amorphous HfO2 surface bearing 6.7 OH groups per nm², reaction O-H* + HfCp(NMe2)3 → O-Hf(C5H5)(NMe2)2* + HNMe2 (HfCp(NMe2)3 = (cyclopentadienyl)tris(dimethylamido)hafnium) at a full inhibitor layer of 1,2,4-triazole (bound by triazole + OH* → C2H2N3* + H2O; 4.2 per nm²), surface cell area 1.19 nm², p = 10 Pa; transition-state theory on ωB97M-V//r²SCAN+rVV10 (remark: not checked against measurements; a surface atom is drawn up, over an unknown barrier; from a constrained structure, not a true saddle; one patch of a glass that a learned potential made; with estimated vibrations); log10 of the rate constant from the adsorbed state in s⁻¹ at 250 °C -12.2
methylated a-SiO2 representing SiOCH, with surface densities of 2.8 nm⁻² for Si-CH3 and 1.4 nm⁻² for OH, reaction O-H* + Ru(EtCp)(dmpd) → O-Ru(EtCp)* + Hdmpd (Ru(EtCp)(dmpd) = (2,4-dimethylpentadienyl)(ethylcyclopentadienyl)ruthenium) at a full inhibitor layer of acetic acid (bound by AcOH + OH* → C2H3O2* + H2O; 0.7 per nm²), 1.45 nm² of surface per supercell; rev-vdW-DF2//r²SCAN+rVV10 (remark: not checked against measurements; one patch of a glass that a learned potential made; the slab may have a lower form; the top may be a constrained point on the way into the layer); shift of the transition-state energy by the inhibitor, inhibited less uninhibited surface, each at its best site 0.47 eV
O-covered TiN(111) (1 ML O in the sites the next N layer would occupy), 1/3 of the O carrying H, reaction O-H* + Ru(PhEt)(Et-chd) → O-Ru(PhEt)(Et-chd·H)* (Ru(PhEt)(Et-chd) = (1-ethyl-1,4-cyclohexadiene)(ethylbenzene)ruthenium), surface cell area 0.93 nm², p = 10 Pa; transition-state theory on optB88-vdW//r²SCAN+rVV10 (remark: r2SCAN+rVV10 missed its lab check on sticking probabilities; a higher saddle may lie on the way; crowded by its periodic images; with estimated vibrations); log10 of the rate constant from the adsorbed state in s⁻¹ at 250 °C -4.8
clean W(110), reaction WOCl4 → WOCl3* + Cl* at a full inhibitor layer of aniline (bound by aniline → C6H6N* + ½ H2; 2.7 per nm²), less one molecule per cell,, 1.48 nm² of surface per supercell; optB88-vdW//r²SCAN+rVV10 (remark: not checked against measurements); ΔE, separated reactants → adsorbed products -4.56 eV
Ru(0001) with 1 ML of H in fcc hollow sites, reaction Hf(NMe2)4 → HfC8H24N4(H)* (in which its N bonds to the surface's H, with what it took from the surface in brackets; Hf(NMe2)4 = tetrakis(dimethylamido)hafnium), surface cell area 1.01 nm², p = 10 Pa; transition-state theory on rev-vdW-DF2//r²SCAN+rVV10 (remark: this method missed its lab check on sticking probabilities; another reaction may be faster); Ea(from adsorbed state, 250 °C) in the Arrhenius rate law 0.54 eV; log10 of the rate constant from the adsorbed state in s⁻¹ at 250 °C 8.7; log10 of the reverse rate constant in s⁻¹ at 250 °C 7.3; lg(rf / s⁻¹) per site, reverse reaction excluded, T = 250 °C 0.5